Calculated properties

PBEsol predicts that interstitial Si in MoSi2 in I4/mmm (remark: the same calculation in r2SCAN missed its lab check on diffusion in compounds; a lower path may exist; may not be converged with the cell's size) has an activation energy of diffusion, formation plus migration (along c, stoichiometric crystal at 300 °C) of 7.80 eV.